compound & system & theory & remark & result \\
\hline
surface reaction SiCl$_{4}$* → SiCl$_{3}$* + Cl* on silicon-terminated NbSi$_{2}$(10$\bar{1}$2) precovered with 6.5 CH$_{3}$/nm² & A = 1.53 nm² & r2SCAN+rVV10//rev-vdW-DF2 & the same calculation in rev-vdW-DF2 missed its lab check on clean surfaces' barriers; the barrier may be too high, as the path starts above the reactants' lowest state; the surface itself rearranges; may include a further rebuilding of the surface; the barrier may be too low, as DFT didn't follow the whole path & energy of the transition state relative to the gas-phase reactant 1.30 eV \\
quartz-type GeO$_{2}$ & vacancy–hydrogen complex (V$_\text{Ge}$–H$_\text{i}$), charge -1, C1 symmetry, atom: the defect's H, with 1 O as neighbours & r2SCAN meta-GGA & - & distance H···O (to the nearest acceptor that the O-H faces) 1.61 Å; distance O···O (to the nearest acceptor that the O-H faces) 2.57 Å; angle O-H···O (to the nearest acceptor that the O-H faces) 157 degrees \\
polar orthorhombic (Pca21) Hf0.5Zr0.5O2 with C on 1.56% of the anion sites and compensating vacancies on 1.56% of the O sites & stress-free, one quasi-random Hf16Zr16CO62 cell, uniform polarization reversal with the polar and spacer layers swapping roles & HSE06 on r2SCAN+rVV10 geometries & - & theoretical band gap (at the transition state) 3.78 eV \\
reaction Si$_{2}$H$_{6}$(a) + Br(a) → SiH$_{3}$SiH$_{2}$(a) + HBr(a) on Sc/Si-terminated (010) ScSi (axis setting c < a < b) & - & rev-vdW-DF2 & not checked against measurements & reaction energy (each species adsorbed separately) 2.24 eV \\
reaction chd* → cyclo[CH2CHCHCHCHCH]* + H* on Ru(0001) precovered with 1.3 dmpd per nm² & 1.59 nm² cell, chd: 1,3-cyclohexadiene, dmpd: 2,4-dimethylpentadienyl & RPBE//rev-vdW-DF2 & - & activation barrier from the adsorbed reactant 0.28 eV \\
the gas-phase ligand exchange TaBr5 + TiCl4 → TaBr4Cl + TiBrCl3 & - & ωB97M-V on a saddle from the learned potential OrbMol-v2 & not checked against measurements; DFT didn't confirm this saddle & transition-state electronic energy relative to the separated reactants (singlet path, step 1 of 2) -21.1 kJ/mol \\
Si(100)-(2×1)-H phase with all dimers doubly occupied as H–Si–Si–H & band of the C-C stretch of CH2 bonded to C and Si (mixed with the rock of CH3 bonded to C; C-C stretch of CH3 bonded to C; one mode per cell) at the reacting site after the step Si-H* + Si(nPr)(OMe)3 → Si-Si(nPr)(OMe)2* + MeOH, simulation cell of 1.2 nm² & rev-vdW-DF2 & the product may have lower forms & harmonic wavenumber 885 cm-1 \\
Sn-substituted anatase TiO$_{2}$ (I41/amd) ([Sn] = 9.1×10²⁰ cm⁻³, 3.12% of Ti sites) & r2SCAN cell size and shape kept as before doping, periodically spaced neutral dopants, local point group -42m & r2SCAN meta-GGA & not checked against measurements & mean nearest-neighbor distance of Sn 2.026 Å; shortest nearest-neighbor distance of Sn 2.009 Å; longest nearest-neighbor distance of Sn 2.061 Å; displacement of Sn from the lattice site 0.00 Å; mean nearest-neighbor distance of the replaced atom in the undoped host 1.951 Å \\